{"compound": "Pb2Si7Ge", "space_group": "Cm", "method": "r²SCAN", "density [g cm⁻³]": 4.809, "average nearest-neighbor distance [Å]": 2.419, "cell length a [Å]": 21.18, "unit-cell edge length b [Å]": 4.041, "lattice parameter c [Å]": 5.726, "lattice angle β of the conventional cell [degrees]": 105.6}
{"compound": "Ga6Al2As7Sb", "space_group": "No. 8", "method": "HSE06", "average bond length from Al to its 4 closest atoms [Å]": 2.481}
{"compound": "CdSiSb2", "system": "(110) surface slab, slab thickness of about 9 Å, indexed in the ordered cell, Sb atoms nearest the surface replaced with As", "method": "PBEsol", "valence band maximum below the vacuum level [eV]": 4.88}
{"compound": "Ca5Ag2Al", "space_group": "No. 69", "system": "neutral antisite Ag on the Al sublattice, 32-atom supercell", "method": "r2SCAN+SOC", "electronic density of states near the Fermi level (within about 0.4 eV) [states/eV per atom]": 0.629}
{"compound": "V3Mo", "space_group": "No. 225", "system": "W replacing Mo, substituted fraction x = 1/8", "method": "LDA", "remark": "doubtful: it includes the strain energy of another functional's geometry", "substitution energy E_sub [eV]": 0.07}
{"compound": "TiNb2Ru6Al3", "space_group": "Immm", "method": "PBEsol", "lowest optical phonon frequency at Γ (imaginary shown as negative) [cm⁻¹]": 135.5}
{"compound": "TlTaF6(001)", "space_group": "No. 225", "system": "thickness t = 9.4 Å", "method": "SevenNet-l3i5 (machine-learned potential)", "specific surface energy [J m-2]": 0.10}
{"compound": "Ca2Rh4InGa3", "space_group": "No. 115", "system": "neutral antisite Rh on the Ga sublattice (5-fold site), 30-atom supercell", "method": "r²SCAN", "electronic density of states near the Fermi level (within about 0.4 eV) [states/eV per atom]": 0.494}
{"compound": "Co5Ni(10-10)", "space_group": "No. 189", "system": "thickness t = 7.4 Å", "method": "PBEsol", "specific surface energy [J m-2]": 3.06}
{"compound": "Pb2CdS2Se", "space_group": "P1", "method": "r2SCAN+rVV10", "harmonic average of the effective mass of holes over crystal directions [mₑ]": 0.475}
{"compound": "Zr7C2N5", "space_group": "No. 2", "system": "neutral Zr vacancy (next to 6 N), 28-atom host supercell, chemical potentials taken from the elemental phases", "method": "r²SCAN", "defect formation enthalpy ΔH_f [eV]": 3.17}
{"compound": "Hf5Si3", "space_group": "No. 193", "system": "In replacing Hf (15-fold site), substituted fraction x = 1/20", "method": "PBEsol", "substitution energy E_sub [eV]": 2.03}
{"compound": "Ca2PtPd3Al4", "space_group": "P-4m2", "system": "neutral C interstitial, 30-atom cell", "method": "PBEsol", "electronic density of states near the Fermi level (within about 0.4 eV) [states/eV per atom]": 0.449}
{"compound": "Hf2NbVN4", "space_group": "Cm", "system": "neutral N vacancy (next to 4 Hf, 1 Nb and 1 V), 32-atom cell, from the pure elements", "method": "PBEsol", "defect formation enthalpy ΔH_f [eV]": 3.10}
{"compound": "Ta2Ti", "space_group": "P63/mmc", "method": "LAK", "remark": "doubtful: it includes the strain energy of another functional's geometry", "formation energy per atom [eV/atom]": 0.16}
{"compound": "K2LiScCl6", "space_group": "No. 87", "method": "r²SCAN", "remark": "doubtful", "electron effective mass [mₑ]": 3.32}
{"compound": "La4RhAg3", "space_group": "No. 25", "method": "r²SCAN", "electronic density of states near the Fermi level (within about 0.4 eV) [states/eV per atom]": 0.845}
{"compound": "CuAg2InTiSe4", "space_group": "No. 111", "method": "rMS-RPBEl", "remark": "doubtful", "harmonic average of the effective mass of holes over crystal directions [mₑ]": 1.466}
{"compound": "TaRuCo(10-10)", "space_group": "No. 194", "system": "thickness t = 3.6 Å", "method": "PBEsol", "specific surface energy [J m-2]": 2.94}
{"compound": "1T-VSe2", "system": "Mo replacing vanadium, substituted fraction x = 1/9", "method": "rVV10", "cell length a [Å]": 3.392, "lattice parameter c [Å]": 6.129, "mean dopant–neighbour distance over the 6 closest atoms [Å]": 2.607, "lattice volume change on a per-atom basis [%]": -1.745}
{"compound": "Fe2RhPd", "space_group": "No. 123", "system": "Au replacing Pd, substituted fraction x = 1/8", "method": "HSE06", "electronic density of states near the Fermi level (within about 0.4 eV) [states/eV per atom]": 0.347, "total spin magnetic moment of the cell [Bohr magnetons]": 0.001, "largest local spin magnetic moment μ_spin [Bohr magnetons]": 3.643}
{"compound": "Y3Sc4N7", "space_group": "No. 107", "system": "Zr replacing Sc (site 1 of 4), 12.5% Zr-doped", "method": "vdW-DF3-opt1", "computed energy gap between occupied and unoccupied states [eV]": 0.000}
{"compound": "Zr2ZnC(001)", "space_group": "No. 63", "system": "thickness t = 6.8 Å", "method": "AM05", "computed bandgap [eV]": 0.00}
{"compound": "MgCu6O8", "space_group": "No. 225", "system": "neutral antisite Mg on the Cu sublattice, 30-atom host supercell, chemical potentials taken from the elemental phases", "method": "HSE06", "remark": "doubtful: it includes the strain energy of another functional's geometry", "defect formation enthalpy ΔH_f [eV]": -3.57}
{"compound": "TiTaMo2", "space_group": "No. 123", "system": "neutral Ta vacancy, 32-atom host supercell, chemical potentials taken from the elemental phases", "method": "PBEsol", "defect formation enthalpy ΔH_f [eV]": 3.92}
{"compound": "kesterite-type Cu2ZnGeS4", "system": "P replacing Zn, substituted fraction x = 1/5", "method": "Hartree-Fock", "total spin magnetic moment of the cell [Bohr magnetons]": 1, "largest local spin magnetic moment μ_spin [Bohr magnetons]": 0.438}
{"compound": "Ba4MgSn", "space_group": "No. 123", "method": "r²SCAN", "electronic density of states near the Fermi level (within about 0.4 eV) [states/eV per atom]": 0.884}
{"compound": "Hf2Ge", "space_group": "No. 140", "system": "Zn replacing Ge, substituted fraction x = 1/8", "method": "vdW-DF3-opt1", "electronic density of states near the Fermi level (within about 0.4 eV) [states/eV per atom]": 0.600}
{"compound": "Pt4SnGe3Se4", "space_group": "No. 1", "method": "PBEsol", "remark": "doubtful: the gap is so narrow that the bands may be inverted", "electron effective mass [mₑ]": 0.17}
{"compound": "Mg2MoPd9", "space_group": "No. 123", "system": "Zn replacing Mg, substituted fraction x = 1/8", "method": "PBEsol", "electronic density of states near the Fermi level (within about 0.4 eV) [states/eV per atom]": 0.781}
{"compound": "Sr2PdAuIn4", "space_group": "No. 38", "system": "Ni replacing Pd, substituted fraction x = 1/4", "method": "HSE06", "electronic density of states near the Fermi level (within about 0.4 eV) [states/eV per atom]": 0.347}
{"compound": "stannite-type Cu2ZnSnSe4", "system": "Ti replacing Sn, substituted fraction x = 1/5", "method": "HISS", "computed width of the largest electronic gap close to E_F [eV]": 1.391, "computed energy gap between occupied and unoccupied states [eV]": 1.391, "expt.": "undoped Cu2ZnSnSe4 (tetragonal, I-4): band gap = 1.0 eV"}